Simulation summary

[r2SCAN+U] Na4CrSbO6 (space group C2, No. 5): V/N = 11.2 Å³ per atom
[r2SCAN meta-GGA] Cs2Li2HfS4 (space group C2/m, No. 12): energy above hull (E_hull) = 34 meV per atom, cohesive energy = 4.17 eV per atom, volumetric mass density = 4.47 g/cc, formation energy E_f calculated with spin–orbit coupling (SOC) = -1.649 eV per atom
[r2SCAN+U] Li2MnV(PO4)2(OH)2 (space group P-1): Vzz(Li) = 0.083 ×10²¹ V/m², asymmetry parameter η of the Li EFG tensor = 0.56, magnitude of CQ(Li) = 0.081 MHz, highest pure quadrupole resonance frequency of lithium = 0.042 MHz, Vzz(Mn) = -4.34 ×10²¹ V/m², asymmetry parameter η of the Mn EFG tensor = 0.87
[r2SCAN meta-GGA] Cs5Au2Po (space group I4/mcm, No. 140): average volume of cesium atoms by Bader partitioning = 46.0 Å3, average volume of gold atoms by Bader partitioning = 46.7 Å3, average volume of polonium atoms by Bader partitioning = 73.0 Å3
[r2SCAN+rVV10] TlBa2SbS5 (space group Cmc21, No. 36): energy above hull (E_hull) = 17 meV per atom, cohesive energy = 4.09 eV per atom, volumetric mass density = 5.21 g/cc, formation energy E_f calculated with spin–orbit coupling (SOC) = -1.308 eV per atom
[r2SCAN meta-GGA] Cu6Zn5Ge (space group P2/m, No. 10) (remark: metallic, and in good metals electrons carry most of the heat): ratio of bulk modulus to shear modulus = 4.14, longitudinal sound velocity = 4.48 km/s, transverse speed of sound = 1.91 km/s, vm = 2.16 km/s, TD = 276 K, minimum lattice thermal conductivity κ_min = 0.85 W m-1 K-1
[r2SCAN meta-GGA] Zr3Mo (space group P4/mmm, No. 123): 4d-projected electron count per Zr site in the occupied bands = 3.1, zirconium 4d band centre (filled states only, Fermi level at zero) = -1.42 eV, 4d-projected electron count per Mo site in the occupied bands = 5.4, molybdenum 4d band centre (filled states only, Fermi level at zero) = -1.55 eV
[r2SCAN meta-GGA] SrAg2BSe4 (space group I222): E_form = -0.71 eV per atom
[r2SCAN meta-GGA] TaRhAu (space group Imm2): 5d-projected electron count per Ta site in the occupied bands = 3.9, tantalum 5d band centre (filled states only, Fermi level at zero) = -3.27 eV, 4d-projected electron count per Rh site in the occupied bands = 8.3, rhodium 4d band centre (filled states only, Fermi level at zero) = -2.92 eV, 5d-projected electron count per Au site in the occupied bands = 9.5, gold 5d band centre (filled states only, Fermi level at zero) = -5.59 eV
[r2SCAN meta-GGA] Pa2GeAs3 (space group P-4m2, No. 115): germanium 4p band centre (filled states only, Fermi level at zero) = -2.75 eV, 4s-projected electron count per As site in the occupied bands = 1.4, arsenic 4s band centre (filled states only, Fermi level at zero) = -10.79 eV, 4p-projected electron count per As site in the occupied bands = 3.3, arsenic 4p band centre (filled states only, Fermi level at zero) = -2.87 eV
[r2SCAN+rVV10 shifted to the HSE06 gap] ScAlTe3 (space group Ama2, No. 40): calculated E_onset − Eg = 0.25 eV, direct-transition absorption onset at α = 10 × 10⁴ cm⁻¹ = 2.25 eV, α_dir(589 nm) = 6.4 per μm, photovoltaic efficiency limit of a 0.5 μm film from direct optical transitions = 24.0 %
[r2SCAN+rVV10 shifted to the HSE06 gap] Rb2LiTiSb2 (space group Ibam, No. 72): refractive index na at 589 nm = 3.07, index of refraction along b at a wavelength of 589 nm = 2.82, refractive index nc at 589 nm = 3.84
[r2SCAN meta-GGA] LuAlO3 (space group Cmcm, No. 63): E_form = -3.50 eV per atom
[HSE06 hybrid DFT] Na4TbY3S8 (space group R-3m, No. 166) (remark: 4f levels left out): calculated energy band gap = 3.24 eV
[r2SCAN meta-GGA] RbV2O4(IO3)3 (space group Ima2, No. 46): energy above hull (E_hull) = 1 meV per atom, cohesive energy = 3.94 eV per atom, volumetric mass density = 4.43 g/cc, formation energy E_f calculated with spin–orbit coupling (SOC) = -1.259 eV per atom
[r2SCAN meta-GGA] Ca2MnN2 (space group C2/m, No. 12): NN Mn–N separation = 1.81 Å, NN Ca–N separation = 2.33 Å